Within HSE06 ΔSCF on r²SCAN+rVV10 geometries, a surface Ge atom (bonded to 4 Ge; 1.6 Å below the surface's top heavy atom; one of 8 alike) of bare Ge(100) p(2×2) surface with tilted dimers (remark: a 3p hole stands in for the 3d one) is found to have a Ge 3d5/2 BE (vs. E_vac, one-point calibration to experiment) of 33.69 eV and a Ge 3d5/2 core-level shift with respect to the substrate line of -0.13 eV.